{"compound": "CaTlO6I", "space_group": "P312", "method": "HSE06", "theoretical band gap [eV]": 3.2}
{"compound": "Cu2AgZn", "space_group": "P4mm", "method": "vdW-DF2", "formation energy [eV/atom]": 0.0}
{"compound": "Sr2Au3Ge", "space_group": "R-3m", "system": "+1.5% (0001) biaxial strain", "method": "PBEsol", "lowest optical phonon at the zone centre (negative if imaginary) [cm⁻¹]": 42.25}
{"compound": "ZrNb3", "space_group": "Fm-3m", "method": "PBEsol", "density of states within about 0.2 eV of the Fermi level [states/eV per atom]": 1.669, "mean Fermi velocity [10⁵ m/s]": 4.499, "Drude plasma energy (mean over directions) [eV]": 7.970, "resistivity times mean free path, ρλ (mean over directions) [10⁻¹⁶ Ω m²]": 4.113}